- SrZrO$_2$Te (space group P4mm): rSCAN electron effective mass 0.42 m_e
- Ta4W3 (space group P6/mmm): PBEsol computed band gap 0.0 eV